DFT results

Formula & System & Functional & Remark & Result \\
\hline
α-cristobalite SiO2(101) with 4.9 Si-H per nm² & etch step (*O)3SiH + H2O(g) → (*O)3Si(OH) + H2(g) (H2O replacing H), lateral cell size: 1.63 nm² & r2SCAN+rVV10 & - & calculated thin-slab energy gap before the reaction step, taking surface states into account 7.39 eV; calculated electronic band gap of the thin slab in the transition structure, with surface states included 6.65 eV; calculated HOMO–LUMO gap of the thin slab after the step (including surface states, any gaseous product removed) 7.30 eV \\
(111) surface of silicon with every outermost atom terminated by a single hydrogen atom & etch step (*Si)SiH2Cl + HF(g) + H2O(g) → *SiH + H2O(g) + SiH2ClF(g) (HF breaking the last Si-Si back bond, with H2O as the proton's relay), lateral cell size: 1.15 nm² & HSE06-D3(BJ)//r2SCAN+rVV10 & its k-points omit Γ, so the gap may be too wide & calculated thin-slab energy gap before the reaction step, taking surface states into account 1.85 eV; E$_{HOMO}$ − E$_{vac}$ of the slab before reaction -5.50 eV; E$_{LUMO}$ (slab, before reaction, vs. vacuum) -3.65 eV; calculated HOMO–LUMO gap of the thin slab after the step (including surface states, any gaseous product removed) 1.85 eV; slab HOMO energy vs. vacuum after reaction, with any gas-phase product removed -5.27 eV; vacuum-aligned lowest unoccupied level of the product slab, free of gaseous products -3.42 eV \\
amorphous Si3N4 with 4.3 NH2 and 4.3 NH per nm² & etch step (*N)2(*NH)Si(NH2) + HF(g) + HF(g) → (*N)(*NH)SiF(NH2) + *NH + HF(g) (HF breaking the Si-N back bond (to *N), with a second HF as the proton's relay), at the Si that starts bonded to N at 1.71, N at 1.71, N at 1.81 and N at 1.85 Å, whose 1.81 Å bond breaks, 1.16 nm² cell & HSE06-D3(BJ)//r2SCAN+rVV10 & one patch of a glass that a learned potential made; one site of one small amorphous model; the surface is metastable, as it has a lower form & calculated thin-slab energy gap before the reaction step, taking surface states into account 4.34 eV; E$_{HOMO}$ − E$_{vac}$ of the slab before reaction -5.17 eV; E$_{LUMO}$ (slab, before reaction, vs. vacuum) -0.83 eV \\
(111) surface of germanium with every outermost atom terminated by a single hydrogen atom & etch step (*Ge)GeH3 + H(g) → *Ge• + GeH4(g) (H• breaking the last Ge-Ge back bond; once the site has reacted with 2 H2), lateral cell size: 1.25 nm² & HSE06-D3(BJ)//r2SCAN+rVV10 & its k-points omit Γ, so the gap may be too wide; may include the relief of strain in an etched pit & calculated HOMO–LUMO gap of the thin slab after the step (including surface states, any gaseous product removed) 0.63 eV; slab HOMO energy vs. vacuum after reaction, with any gas-phase product removed -4.72 eV; vacuum-aligned lowest unoccupied level of the product slab, free of gaseous products -4.08 eV \\